{"formula": "tetragonal Fe1 Pd1 Sb1", "sg": "P4/nmm", "xc": "DFT (PBEsol)", "E_f [eV atom⁻¹]": -0.16}
{"formula": "monoclinic As1 Bi1 Te3", "sg": "C2/m", "xc": "r2SCAN+D3(BJ)", "bulk modulus [GPa]": 30}
{"formula": "tetragonal Ni1 Ti1 Zn5", "sg": "P4/mmm", "xc": "DFT (r2SCAN)", "volume [Å³ per atom]": 14.5}
{"formula": "monoclinic Pd1 Se4 Sn1", "sg": "P2_1/c", "xc": "rev-vdW-DF2", "remark": "doubtful: it relaxed to a cell whose proportions differ from the given one's by over 8%", "electronic density of states near the Fermi level (within about 0.4 eV) [states/eV per atom]": 0.495, "GH [GPa]": 10.44, "aggregate Young's modulus Y (VRH) [GPa]": 29.53, "total energy with respect to the C2/m structure [meV atom⁻¹]": 88.11, "ν_VRH": 0.415, "vL (polycrystal) [km s⁻¹]": 3.441}
{"formula": "rhombohedral Pb4 S3", "sg": "R-3m", "xc": "DFT (PBEsol)", "electronic density of states near the Fermi level (within about 0.2 eV) [states/eV per atom]": 0.308, "GH [GPa]": 16.61, "aggregate Young's modulus Y (VRH) [GPa]": 44.78, "second-order elastic constant C11 [GPa]": 66.73, "second-order elastic constant C12 [GPa]": 30.55, "second-order elastic constant C13 [GPa]": 44.73}
{"formula": "rhombohedral Al1 In1 Se6 Zn3", "sg": "R3", "xc": "DFT (PBEsol)", "hole eff. mass (directional harmonic avg.) [m_0]": 0.501}
{"formula": "rhombohedral B1 Ga2 In1 N4", "sg": "R3m", "xc": "PET-OMat-S (machine-learned potential)", "volume [Å³ per atom]": 11.3}
{"formula": "hexagonal In2 Pt3", "sg": "P6_3/mmc", "case": "sheared by +3.6% between the [0001] and [11-20] axes", "xc": "DFT (PBEsol)", "electronic density of states near the Fermi level (within about 0.4 eV) [states/eV per atom]": 0.217, "strain energy per atom [meV atom⁻¹]": 3.327, "σ_shear [GPa]": 1.594}
{"formula": "W3FeS4", "sg": "P-1", "xc": "GAM", "electronic density of states near the Fermi level (within about 0.4 eV) [states/eV per atom]": 0.422, "spin polarization near the Fermi level [%]": -41.15, "largest local magnetic moment (spin contribution) [μB]": 3.197}
{"formula": "tetragonal Ag1 Al2 Te4", "sg": "P-42m", "xc": "DFT (r2SCAN)", "volume [Å³ per atom]": 32.0}
{"formula": "trigonal Al6 As1 N2 P3", "sg": "P3m1", "xc": "DFT-LDA", "volume [Å³ per atom]": 16.9}
{"formula": "monoclinic Ba1 O4 Sr1", "sg": "C2/m", "case": "at a pressure of 12 GPa", "xc": "hybrid DFT (HSE06)", "volume [Å³ per atom]": 13.7}
{"formula": "hexagonal Ag1 Bi1 Sr1", "sg": "P-6m2", "xc": "hybrid DFT (HSE06)", "electronic density of states near the Fermi level (within about 0.2 eV) [states/eV per atom]": 0.102, "GH [GPa]": 19.95, "aggregate Young's modulus Y (VRH) [GPa]": 51.13, "second-order elastic constant C11 [GPa]": 92.73, "second-order elastic constant C12 [GPa]": 41.65, "second-order elastic constant C13 [GPa]": 9.32}
{"formula": "tetragonal Nb3 Ru5 Ti2", "sg": "P4/mmm", "case": "at a pressure of 2.5 GPa", "xc": "hybrid DFT (HSE06)", "electronic density of states near the Fermi level (within about 0.2 eV) [states/eV per atom]": 0.681}
{"formula": "tetragonal Ge2 W1", "sg": "I4/mmm", "case": "-2.4% biaxial strain parallel to (110)", "xc": "DFT (r2SCAN)", "volume [Å³ per atom]": 14.5}
{"formula": "tetragonal Ag5 Al4 Mg1", "sg": "P4/mmm", "case": "constrained to the MgPd5Al4 lattice", "xc": "DFT-LDA", "electronic density of states near the Fermi level (within about 0.2 eV) [states/eV per atom]": 0.229}